DFT results

According to ωB97X-D3(BJ), gaseous Ni(CO)2(SMe2) (name: dicarbonyl(dimethyl sulfide)nickel) has a centre-to-ligand Ni–C distance of 1.779 Å, a Ni–S interatomic distance of 2.193 Å, an angle C-Ni-C of 122 deg and a θ(C–Ni–S) of 119 deg.
At the ωB97X-D3(BJ) level, gaseous Ni(CO)3(thf) (name: tricarbonyl(tetrahydrofuran)nickel) shows a centre-to-ligand Ni–C distance of 1.810 Å, a centre-to-ligand Ni–O distance of 2.173 Å, a smallest angle subtended at nickel by two bonded carbon atoms of 113 deg, a largest ∠C–Ni–C of 114 deg, a min ∠C-Ni-O of 104 deg and a θ$_{max}$(C–Ni–O) of 105 deg.